DFT results

When PdAg5Sn2 (Pmm2) is calculated with PBE, the formation enthalpy is -0.10 eV/atom.
We ran GW (G₀W₀@PBE) on ordered Mg0.5Zn0.5Te (#115) (+3% biaxial strain in the (001) plane) and found that its calculated minimum direct band gap is 2.314 eV.